Computed values

Task: estimate the RPBE//rev-vdW-DF2 result for the reaction SiH2I2* → SiHI2* + H* on Si-terminated NiSi2(111) precovered with 15.6 Si per nm² (1.15 nm² cell) (remark: a lower path, on which other bonds change too, may exist; only an estimate, as no saddle converged; the reactant is unbound in this method, so this means little).
Answer: activation barrier from the adsorbed reactant 0.71 eV

Task: estimate the r2SCAN+rVV10//rev-vdW-DF2 result for the reaction Ru(cod)(CO)3* → Ru(CO)3* + cod* on Ru(0001) precovered with 7.5 CO per nm² (1.59 nm² cell, cod: 1,5-cyclooctadiene) (remark: the same calculation in rev-vdW-DF2 missed its lab check on clean surfaces' barriers; a ligand is bound by another atom than usual; only an estimate, as no saddle converged).
Answer: activation barrier from the adsorbed reactant 2.40 eV

Task: estimate the optB88-vdW//rev-vdW-DF2 result for the reaction (CH3)3CNH2* → CH3C(CH2)(CH3)NH2* + H* on Mo(110) precovered with 10.7 F per nm² (1.12 nm² cell) (remark: the same calculation in rev-vdW-DF2 missed its lab check on clean surfaces' barriers; the layer rearranges into a higher form than its reference, and a lower one may exist; the layer has a lower arrangement that the search missed).
Answer: activation barrier from the adsorbed reactant 1.08 eV

Task: estimate the RPBE//rev-vdW-DF2 result for the reaction Ni(EtCp)2* → Ni(EtCp)* + (EtCp)* on Ni/Si-terminated NiSi(111) precovered with 2.6 Si per nm² (1.54 nm² cell) (remark: DFT didn't follow the whole path).
Answer: activation barrier from the adsorbed reactant 1.61 eV and energy of the transition state relative to the gas-phase reactant 1.27 eV

Q: What does RPBE//rev-vdW-DF2 give for the reaction Ru(dmbd)* → Ru* + dmbd* on Al/Ru-terminated RuAl(110) (dmbd: 2,3-dimethylbutadiene) (remark: a much lower path may exist; DFT didn't follow the whole path)?
A: The activation barrier from the adsorbed reactant is 1.62 eV.

Task: estimate the rev-vdW-DF2 result for the reaction Rh(EtCp)(cod)* → Rh(cod)* + (EtCp)* on Rh(111) precovered with 5.7 NH per nm² (1.57 nm² cell, cod: 1,5-cyclooctadiene) (remark: this method missed its lab check on clean surfaces' barriers; the saddle is mainly another motion than the bond's breaking).
Answer: activation barrier from the adsorbed reactant 1.24 eV

Task: estimate the r2SCAN+rVV10//rev-vdW-DF2 result for the reaction Si2Cl6* → 2 SiCl3* on Co/Si-terminated CoSi(100) precovered with 1.9 (Cp) per nm² (1.56 nm² cell) (remark: the same calculation in rev-vdW-DF2 missed its lab check on clean surfaces' barriers; the barrier may be far too high, as the path may not begin at the reactant's lowest pose; the slab's lower magnetic state isn't used).
Answer: activation barrier from the adsorbed reactant 1.51 eV and energy of the transition state relative to the gas-phase reactant -0.47 eV

Q: What does r2SCAN+rVV10//rev-vdW-DF2 give for the reaction Hf(NH2)F2* → HfF2* + NH2* on Hf/N-terminated HfN(100) (remark: the same calculation in rev-vdW-DF2 missed its lab check)?
A: The activation barrier from the adsorbed reactant is 1.14 eV.

Q: What does RPBE//rev-vdW-DF2 give for the WSi2(112) surface reaction SiHCl3* → SiHCl2* + Cl* (tetragonal structure, Si-terminated slab, 14.5 at./nm² of preadsorbed Si) (1.24 nm² cell) (remark: an adsorbed state may be short-lived; the search may have missed a lower arrangement of the layer; the saddle is mainly another motion than the bond's breaking; the reactant is unbound in this method, so this means little)?
A: The activation barrier from the adsorbed reactant is 0.63 eV.

Q: What does optB88-vdW//rev-vdW-DF2 give for the reaction Ni(Me-amd)2* → Ni(Me-amd)* + Me-amd* on Al-terminated NiAl(100) (Me-amd: N,N'-dimethylacetamidinate) (remark: the same calculation in rev-vdW-DF2 missed its lab check)?
A: The activation barrier from the adsorbed reactant is 0.20 eV and the energy of the transition state relative to the gas-phase reactant is -6.25 eV.

Q: What does rev-vdW-DF2 give for the Zr(CH3)I3* → ZrI3* + CH3* step on Al-terminated D0₂₃ ZrAl3(110) (remark: this method missed its lab check)?
A: The activation barrier from the adsorbed reactant is 0.61 eV.

Q: What does optB88-vdW//rev-vdW-DF2 give for the reaction Ir(MeCp)(chd)* → Ir(MeCp)* + chd* on Ir(111) precovered with 1.2 (MeCp) per nm² (1.61 nm² cell, chd: 1,3-cyclohexadiene) (remark: the same calculation in rev-vdW-DF2 missed its lab check on clean surfaces' barriers; the path may rise further; only an estimate, as no saddle converged)?
A: The activation barrier from the adsorbed reactant is 1.09 eV.

Q: What does rev-vdW-DF2 give for the reaction Co(CH2CHCH2)(CO)3* → Co(CO)3* + CH2CHCH2* on Si-terminated CoSi2(111) precovered with 6.1 Co per nm² (1.49 nm² cell) (remark: this method missed its lab check on clean surfaces' barriers; a bond is so stretched that an adsorbate may be little more than its pieces; the barrier may be far too high, as the path may not begin at the reactant's lowest pose; a lower path, on which other bonds change too, may exist; only an estimate, as no saddle converged)?
A: The activation barrier from the adsorbed reactant is 1.00 eV.

Q: What does optB88-vdW//rev-vdW-DF2 give for the transfer of one hydrogen atom from CH2CHCH* to the surface, leaving CH2CCH*, on RhAl(110) (Al/Rh-terminated, 5.9 preadsorbed Al(CH3)/nm²) (1.01 nm² cell) (remark: the same calculation in rev-vdW-DF2 missed its lab check on clean surfaces' barriers; the layer rearranges into a higher form than its reference, and a lower one may exist; an adsorbed state may be short-lived; the barrier may be far too high, as the path may not begin at the reactant's lowest pose; only an estimate, as no saddle converged)?
A: The activation barrier from the adsorbed reactant is 1.28 eV.

Task: estimate the r2SCAN+rVV10//rev-vdW-DF2 result for CH3OH(a) → CH3(a) + OH(a) at the Al-terminated Ni2Al3(10-11) surface (remark: the same calculation in rev-vdW-DF2 missed its lab check).
Answer: activation barrier from the adsorbed reactant 0.94 eV and energy of the transition state relative to the gas-phase reactant -0.09 eV

Q: What does RPBE//rev-vdW-DF2 give for the elementary step CH2N(CH2)CH2* + * → CH2N(CH)CH2* + H* on Pt(111)?
A: The activation barrier from the adsorbed reactant is 1.73 eV.

Q: What does RPBE//rev-vdW-DF2 give for the reaction ScCp2Cl* → ScCp2* + Cl* on Al/Sc-terminated Al3Sc(111) precovered with 15.3 Al per nm² (2.03 nm² cell) (remark: the surface itself rearranges; the layer rearranges into a higher form than its reference, and a lower one may exist; only an estimate, as no saddle converged)?
A: The activation barrier from the adsorbed reactant is 0.94 eV and the energy of the transition state relative to the gas-phase reactant is 0.45 eV.

Q: What does optB88-vdW//rev-vdW-DF2 give for the reaction TiBr4* → TiBr3* + Br* on Al-terminated γ-TiAl(110) precovered with 17.5 Al per nm² (1.37 nm² cell) (remark: the same calculation in rev-vdW-DF2 missed its lab check on clean surfaces' barriers)?
A: The activation barrier from the adsorbed reactant is 0.15 eV, the energy of the transition state relative to the gas-phase reactant is -1.54 eV and the energy of the transition state less that on the clean surface, both relative to the gas is 0.51 eV.

Q: What does optB88-vdW//rev-vdW-DF2 give for the reaction CH3NH2* → CH3* + NH2* on Al/Cu-terminated η2-CuAl(001) (axes b < c < a) (remark: the same calculation in rev-vdW-DF2 missed its lab check)?
A: The activation barrier from the adsorbed reactant is 1.81 eV and the energy of the transition state relative to the gas-phase reactant is 0.43 eV.

Task: estimate the optB88-vdW//rev-vdW-DF2 result for the cyclo[CH(SiI3)CHCHCHCH](ad) → C5H5(ad) + SiI3(ad) reaction on the Si termination of HfSi(210) (unit cell with b < c < a) (remark: the same calculation in rev-vdW-DF2 missed its lab check; it probably has a faster way to split; further bonds break past the saddle).
Answer: activation barrier from the adsorbed reactant 0.44 eV and energy of the transition state relative to the gas-phase reactant -2.24 eV

Q: What does optB88-vdW//rev-vdW-DF2 give for the reaction Rh(CH2CHCH2)(CO)2* → Rh(CH2CHCH2)(CO)* + CO* on Si-terminated MnP-type RhSi(011) (axes b < a < c) precovered with 12.6 Si per nm² (1.58 nm² cell) (remark: the same calculation in rev-vdW-DF2 missed its lab check on clean surfaces' barriers; an adsorbed state may be short-lived; the barrier may be too high, as the path starts above the reactants' lowest state; the search may have missed a lower arrangement of the layer)?
A: The activation barrier from the adsorbed reactant is 0.87 eV.

Task: estimate the r2SCAN+rVV10//rev-vdW-DF2 result for dissociation of adsorbed SiHCl3 into SiCl3* and H* on the Ru/Si-terminated (110) surface of CsCl-type RuSi at a Cl precoverage of 7.2 nm⁻² (0.97 nm² cell) (remark: the same calculation in rev-vdW-DF2 missed its lab check on clean surfaces' barriers; the layer rearranges into a higher form than its reference, and a lower one may exist; a lower path may have been missed; DFT didn't follow the whole path).
Answer: activation barrier from the adsorbed reactant 1.04 eV and energy of the transition state relative to the gas-phase reactant 0.63 eV

Task: estimate the optB88-vdW//rev-vdW-DF2 result for AlH2(hfac)* → AlH2* + hfac* on the Cu(111) surface (hfac: hexafluoroacetylacetonate) (remark: the same calculation in rev-vdW-DF2 missed its lab check; a bond is so stretched that an adsorbate may be little more than its pieces; DFT didn't follow the whole path; the top lies below the separated reactants or products).
Answer: activation barrier from the adsorbed reactant 1.66 eV

Q: What does RPBE//rev-vdW-DF2 give for the reaction Cu(hfac)(cod)* → Cu(cyclo[CCH2CH2CHCHCH2CH2CH])(hfac)* + H* on Al-terminated θ-CuAl2(001) precovered with 21.9 Cu per nm² (1.83 nm² cell, cod: 1,5-cyclooctadiene, hfac: hexafluoroacetylacetonate) (remark: the surface itself rearranges; the layer rearranges into a lower form than its reference; an adsorbed state may be short-lived; it may split as it lands; counts from the reactant's rearranged layer; the layer is metastable; the reactant is unbound in this method, so this means little)?
A: The activation barrier from the adsorbed reactant is 1.03 eV.